{"formula": "orthorhombic Na3TcO2N2", "sg": "Fmm2, no. 42", "xc": "r²SCAN+rVV10", "ΔE vs. competing phases [meV per atom]": 13}
{"formula": "tetragonal Na11Te4F3", "sg": "I-4m2, no. 119", "xc": "DFT-r2SCAN", "ΔE vs. competing phases [meV per atom]": 30}
{"formula": "Ca2PdH4", "sg": "I4/mmm", "xc": "r²SCAN+rVV10", "ΔE vs. competing phases [meV per atom]": 38, "DOS at the Fermi level [per eV per atom]": 0.14}
{"formula": "KSm2Hg2Tl", "sg": "P4/mmm", "xc": "DFT-r2SCAN", "ΔE vs. competing phases [meV per atom]": 22, "DOS at the Fermi level [per eV per atom]": 0.60}
{"formula": "triclinic Hg4[B3O5(OH)]2·H2O", "sg": "P1, no. 1", "xc": "DFT-r2SCAN", "ΔE vs. competing phases [meV per atom]": 7}
{"formula": "K2TlAsS3", "sg": "P213", "xc": "r²SCAN+rVV10", "ΔE vs. competing phases [meV per atom]": 1}
{"formula": "orthorhombic Th2NbN3", "sg": "Immm, no. 71", "xc": "r²SCAN+rVV10", "ΔE vs. competing phases [meV per atom]": 91, "DOS at the Fermi level [per eV per atom]": 0.38}
{"formula": "half-Heusler ScPtSb", "sg": "F-43m, no. 216", "xc": "HSE06+D3", "ΔE vs. competing phases [meV per atom]": -273}
{"formula": "tetragonal Cs2OsONI5", "sg": "I4mm, no. 107", "xc": "r²SCAN+rVV10", "ΔE vs. competing phases [meV per atom]": 64}
{"formula": "NaIr2As2", "sg": "I4/mmm", "xc": "r²SCAN+rVV10", "ΔE vs. competing phases [meV per atom]": 35, "DOS at the Fermi level [per eV per atom]": 0.26}
{"formula": "orthorhombic K3Pd2AuH7", "sg": "Pmmm, no. 47", "xc": "r²SCAN+rVV10", "ΔE vs. competing phases [meV per atom]": 56, "DOS at the Fermi level [per eV per atom]": 0.10}
{"formula": "AcMgSnH", "sg": "P3m1", "xc": "r²SCAN+rVV10", "ΔE vs. competing phases [meV per atom]": 22}
{"formula": "AgAl", "sg": "P213", "xc": "DFT-r2SCAN", "ΔE vs. competing phases [meV per atom]": 61, "DOS at the Fermi level [per eV per atom]": 0.17}
{"formula": "trigonal Pd3C2O2", "sg": "P-31m, no. 162", "xc": "r²SCAN+rVV10", "ΔE vs. competing phases [meV per atom]": 241, "DOS at the Fermi level [per eV per atom]": 0.23}
{"formula": "cubic Pb2AlTaO6", "sg": "Fm-3m, no. 225", "xc": "DFT-r2SCAN", "ΔE vs. competing phases [meV per atom]": 45}
{"formula": "monoclinic Li2Si5O11", "sg": "C2, no. 5", "xc": "r²SCAN+rVV10", "ΔE vs. competing phases [meV per atom]": 29}
{"formula": "triclinic In2Sn17", "sg": "P1, no. 1", "xc": "r²SCAN+rVV10", "ΔE vs. competing phases [meV per atom]": 76}
{"formula": "tetragonal PrW4C4", "sg": "I4/m, no. 87", "xc": "DFT-r2SCAN", "ΔE vs. competing phases [meV per atom]": 62, "DOS at the Fermi level [per eV per atom]": 0.47}
{"formula": "monoclinic Cs2SrPbF6", "sg": "Pc, no. 7", "xc": "DFT-r2SCAN", "ΔE vs. competing phases [meV per atom]": 11}
{"formula": "MoTeO6", "sg": "R-3", "xc": "r²SCAN+rVV10", "ΔE vs. competing phases [meV per atom]": 53}
{"formula": "trigonal gallium(I) bromide", "sg": "P-3m1, no. 164", "xc": "r²SCAN+rVV10", "ΔE vs. competing phases [meV per atom]": 175, "DOS at the Fermi level [per eV per atom]": 0.18}
{"formula": "rhombohedral ordered ZrSe1.5S0.5", "sg": "R-3m, no. 166", "xc": "DFT-r2SCAN", "ΔE vs. competing phases [meV per atom]": 10}
{"formula": "trigonal potassium hexafluorostannate", "sg": "P31c, no. 159", "xc": "DFT-r2SCAN", "ΔE vs. competing phases [meV per atom]": 15}
{"formula": "orthorhombic NaLiZnBr4", "sg": "Pna2_1, no. 33", "xc": "r²SCAN+rVV10", "ΔE vs. competing phases [meV per atom]": 38}
{"formula": "HfH2Br2", "sg": "P-4m2", "xc": "optB86b-vdW", "ΔE vs. competing phases [meV per atom]": 31}
{"formula": "orthorhombic LiSr2Sn3", "sg": "Pmmn, no. 59", "xc": "r²SCAN+rVV10", "ΔE vs. competing phases [meV per atom]": 11, "DOS at the Fermi level [per eV per atom]": 0.30}
{"formula": "orthorhombic RbNaTa2O6", "sg": "Amm2, no. 38", "xc": "DFT-r2SCAN", "ΔE vs. competing phases [meV per atom]": 23}
{"formula": "Pt2AgIn", "sg": "I4/mmm", "xc": "DFT-r2SCAN", "ΔE vs. competing phases [meV per atom]": 19, "DOS at the Fermi level [per eV per atom]": 0.26}
{"formula": "cubic Rb3Al4SbBr12", "sg": "I23, no. 197", "xc": "r²SCAN+rVV10", "ΔE vs. competing phases [meV per atom]": 25}
{"formula": "monoclinic Rb2NbO3F", "sg": "Cm, no. 8", "xc": "DFT-r2SCAN", "ΔE vs. competing phases [meV per atom]": -14}
{"formula": "orthorhombic MgHgCd", "sg": "Pnma, no. 62", "xc": "DFT-r2SCAN", "ΔE vs. competing phases [meV per atom]": 29, "DOS at the Fermi level [per eV per atom]": 0.32}
{"formula": "tetragonal K2Na(BF4)F2", "sg": "I-42m, no. 121", "xc": "DFT-r2SCAN", "ΔE vs. competing phases [meV per atom]": 56}